Calculated properties

Q: What does LAK on r²SCAN geometries give for an In atom (bonded to 5 O; to 6 O without the defect; 3.60 Å from the defect) at interstitial H (charge -1; as a hydroxyl; nearest metals In at 2.5 Å, In at 2.5 Å, In at 2.8 Å, In at 3.0 Å and In at 3.3 Å) in amorphous oxide of In and Ga in the atomic ratio 3:1 (remark: such values missed their lab check, which had only other elements; a learned potential made the glass; it may ionize in a larger cell; metals trap two of the electrons, and in HSE06 such forms are almost never as stable as charge +1; includes a lasting rearrangement of the glass; the sign means little, as η is near 1)?
A: The indium-115 quadrupolar coupling C_Q is 137 MHz.

Q: What does HSE06 on r²SCAN geometries give for an In atom (bonded to 5 O; 2.86 Å from the defect) at interstitial H (charge -1; as a hydroxyl; nearest metals Ga at 2.5 Å, In at 2.7 Å, In at 2.9 Å, In at 2.9 Å and In at 2.9 Å) in amorphous 10:1:1 indium-gallium-zinc oxide (remark: such values missed their lab check, which had only other elements; a learned potential made the glass; metals trap two of the electrons, and in HSE06 such forms are almost never as stable as charge +1)?
A: The indium-115 quadrupolar coupling C_Q is 195 MHz.

Task: estimate the LAK on r²SCAN geometries result for an In atom (bonded to 6 O; 3.34 Å from the defect) at interstitial H (charge -1; as a hydroxyl; nearest metals In at 2.4 Å, In at 2.7 Å, In at 2.7 Å, In at 3.3 Å and In at 3.4 Å) in amorphous In-Zn oxide (In:Zn = 2:1) (remark: such values missed their lab check, which had only other elements; a learned potential made the glass; it may ionize in a larger cell; metals trap two of the electrons, and in HSE06 such forms are almost never as stable as charge +1).
Answer: indium-115 quadrupolar coupling C_Q 210 MHz

Task: estimate the LAK on r²SCAN geometries result for an In atom (neighbours O at 2.11, 2.14, 2.15, 2.27 and 2.35 Å; H at 1.93 Å; nearest metal In at 3.19 Å; 1.93 Å from the defect) at an O vacancy holding one H (charge +1; as H on metal; the missing O was bonded to 4 In; nearest metals In at 2.1 Å, In at 2.2 Å, In at 2.3 Å, In at 2.8 Å and In at 3.8 Å) in amorphous In-Ga-Zn oxide (In:Ga:Zn = 4:1:1) (remark: such values missed their lab check, which had only other elements; a learned potential made the glass).
Answer: indium-115 quadrupolar coupling C_Q 238 MHz and electric-field-gradient (EFG) asymmetry η 0.45

Q: What does HSE06 on r²SCAN geometries give for an In atom (with a share of the trapped electrons; neighbours O at 2.11, 2.16, 2.31 and 2.48 Å; nearest metal Ga at 2.65 Å; 1.61 Å from the defect) at an O vacancy holding one H (charge -1; as H on metal; the missing O was bonded to 2 In and 1 Ga; nearest metals In at 1.6 Å, Ga at 1.8 Å, In at 2.2 Å, In at 3.5 Å and In at 3.5 Å) in amorphous oxide of In and Ga in the atomic ratio 2:1 (remark: such values missed their lab check, which had only other elements; a learned potential made the glass; it may ionize in a larger cell; metals trap two of the electrons, and in HSE06 such forms are almost never as stable as charge +1)?
A: The indium-115 quadrupolar coupling C_Q is 437 MHz and the electric-field-gradient (EFG) asymmetry η is 0.67.

Task: estimate the r²SCAN result for an In atom (bonded to 5 O; 2.89 Å from the defect) at interstitial H (charge +1; as a hydroxyl; nearest metals In at 2.6 Å, In at 2.7 Å, In at 2.7 Å, In at 2.9 Å and In at 2.9 Å) in amorphous-phase In2O3 (remark: such values missed their lab check, which had only other elements; a learned potential made the glass).
Answer: indium-115 quadrupolar coupling C_Q 105 MHz and electric-field-gradient (EFG) asymmetry η 0.71

Q: What does LAK on r²SCAN geometries give for an In atom (bonded to 5 O; 3.84 Å from the defect) at interstitial H (charge -1; as a hydroxyl; nearest metals Zn at 2.5 Å, Zn at 2.7 Å, In at 2.8 Å, In at 2.8 Å and In at 2.9 Å) in amorphous oxide of In and Zn in the atomic ratio 5:1 (remark: such values missed their lab check, which had only other elements; a learned potential made the glass; it may ionize in a larger cell; metals trap two of the electrons, and in HSE06 such forms are almost never as stable as charge +1; the sign means little, as η is near 1)?
A: The indium-115 quadrupolar coupling C_Q is 144 MHz.